Calculated properties

- NiSi [Pmmn], (100) surface, 5.9 Å film: r2SCAN meta-GGA electron work function 5.00 eV [experiment: NiSi (Pnma): work function = 4.84 eV]
- (11-20)-oriented rhombohedral CuIrS2 surface [R-3m], 7.1 Å film: GGA-PBEsol IP 5.17 eV
- orthorhombic Nb2WReSe8 [Pmm2], Te substituting for Se (site 3 of 4), 1 in 16: rVV10 (remark: doubtful: the cells may differ in a second way, such as a distortion that only some of them made, so their differences needn't come from the stated change) average DOS within approximately ±0.4 eV of the Fermi level 0.488 states/eV per atom, net magnetic moment of the simulation cell (spin only) 0.548 Bohr magnetons, largest single-site spin moment (m_max) 0.262 Bohr magnetons
- La3Al4Ge2 [C2/m], (010) surface, 8.6 Å film: rev-vdW-DF2 (remark: doubtful: it includes the strain energy of another functional's geometry) surface energy γ 1.25 J/m^2
- Sc2O2ClBr, isolated sheet: r2SCAN meta-GGA (remark: doubtful) E_vac − E_CBM 3.97 eV
- Cu2SnS2Se [Cmc21], (110) surface, 17.3 Å film: GGA-PBEsol (remark: doubtful: the gap is so narrow that the bands may be crossed or inverted) calculated lowest direct band-gap energy E_dir 0.091 eV
- tetragonal BaCaIr2N2 [P-4m2], neutral Ir-site vacancy, 24-atom cell, from the pure elements: r2SCAN meta-GGA (remark: doubtful) E_form 1.39 eV
- Si [Ia-3], (110) surface, 4.7 Å film, hydrogen-capped: HSE06 hybrid DFT IP 5.46 eV
- tetragonal CrBO4 [I-4]: GGA-PBEsol (remark: without LO-TO splitting) highest-frequency Γ mode without LO–TO splitting 990 cm⁻¹
- tetragonal ordered Ga0.8Al0.2Sb [I-4m2]: r2SCAN meta-GGA length of lattice vector a 4.349 Å, length of lattice vector c 30.63 Å
- rhombohedral Sc2Se3 [R-3m], Br substituting for Se (6-fold site), 1 in 21: rVV10 energy of substitution 0.64 eV
- monoclinic Sc3RhZn8 [Cm], neutral Sc-site vacancy (next to 1 Rh, 3 Sc and 12 Zn), 36-atom cell, from the pure elements: GGA-PBEsol E_form 2.29 eV
- Zr2Br3ClI4 [P1]: rev-vdW-DF2 cell volume per atom 35.9 Å³/atom
- tetragonal SmB2C2 [P4/mbm]: GGA-PBEsol magnetic moment per atom 1.12 μ_B/atom
- monoclinic Hf3SnO8 [P2], Ta substituting for Hf (site 1 of 3), 1 in 6: r2SCAN meta-GGA length of lattice vector a 4.875 Å, b-axis length 5.748 Å, length of lattice vector c 5.243 Å, mean dopant–neighbour distance over the 6 closest atoms 2.014 Å, change in cell volume per atom 0.701 %
- rhombohedral Ni2CuAl4 [R-3m]: HISS average DOS within approximately ±0.2 eV of the Fermi level 0.254 states/eV per atom
- TiVC2, (11-20)-cut slab, about 7 Å thick (on the ordered crystal's own axes), with W for the outermost V: HSE06 hybrid DFT average DOS within approximately ±0.2 eV of the Fermi level 0.412 states/eV per atom
- (001)-oriented orthorhombic TiO2 surface [Pnma], 9.0 Å film: r2SCAN meta-GGA surface energy γ 0.86 J/m^2 [experiment: TiO2 (rutile, P42/mnm): mean surface energy = 2.2 J/m² (calorimetry)]
- (110)-oriented cubic MgIrRhAl surface [F-43m], 4.3 Å film: r2SCAN+SOC (remark: doubtful: it includes the strain energy of another functional's geometry) surface energy γ 2.07 J/m^2
- tetragonal Sr3SiO5 [P4/ncc], Se substituting for O (5-fold site), 1 in 20: HSE06 hybrid DFT length of lattice vector a 7.251 Å, length of lattice vector c 10.78 Å, mean dopant–neighbour distance over the 5 closest atoms 2.858 Å, change in cell volume per atom 6.615 %
- SrI2 [Pbca], (010) surface, 15.2 Å film: HSE06 hybrid DFT calculated lowest direct band-gap energy E_dir 4.594 eV
- MgZnGa [P-6m2], (11-20) surface, 8.7 Å film: HSE06 hybrid DFT (remark: doubtful: it includes the strain energy of another functional's geometry) surface energy γ 0.78 J/m^2
- tetragonal Ti2MoFe [P4/mmm]: GGA-PBEsol length of lattice vector a 3.006 Å, length of lattice vector c 6.150 Å, D_calc 7.395 g/cm3, mean nearest-neighbor separation 2.598 Å, minimum atomic pair distance r_min 2.572 Å
- rock-salt InAs [Fm-3m]: SOGGA average DOS within approximately ±0.4 eV of the Fermi level 0.553 states/eV per atom
- tetragonal CaPd4Sn2 [I4/mcm], Cd substituting for Pd, 1 in 16: HSE06 hybrid DFT (remark: doubtful) energy of substitution 1.06 eV
- (010)-oriented monoclinic TaMoN surface [Cm], 4.4 Å film: r2SCAN meta-GGA average DOS within approximately ±0.2 eV of the Fermi level 0.459 states/eV per atom
- rhombohedral MgLu2Ni9 [R3m]: r2SCAN meta-GGA cell volume per atom 13.2 Å³/atom
- Ta4Mo [I4/m]: PET-OMAD-S (machine-learned potential) cell volume per atom 17.2 Å³/atom
- Sr4Ni4Sn2Si3Ge3 [Cm]: SevenNet-0 (machine-learned potential) v_t (polycrystal) 1.871 km s⁻¹, Debye temperature from elastic wave velocities 228.7 K
- tetragonal WCr4 [I4/m]: DFT-LDA average DOS within approximately ±0.4 eV of the Fermi level 0.821 states/eV per atom
- tetragonal SrCa2Ga2 [P4/mbm]: HSE06 hybrid DFT (remark: doubtful: it includes the strain energy of another functional's geometry) formation energy from the elements -0.31 eV per atom
- Ca2RuZn6 [P-3m1], (0001) surface, 17.4 Å film: r2SCAN+SOC average DOS within approximately ±0.2 eV of the Fermi level 0.457 states/eV per atom